Si–Br bond cleavage in SiH3-Br by HF2⁻ in aqueous solution, with 3 extra explicit water molecules and 1 M etchant, via an associative route; ωB97M-V/SMD//B3LYP-D4 (remark: this method missed its lab check; no saddle was found, so a constrained structure stands in for it); free energy of the second transition state (Si–Br bond breaking) relative to the isolated reactants at 25 °C: -26.8 kJ/mol